Crystal; Symmetry; Functional; Remark; ΔE_mix vs. C2/c Ag2Au and C2/c Pt2Au [meV per atom]
AgPt3Au2; C2; optB88-vdW; doubtful: it includes the strain energy of another functional's geometry; -17.81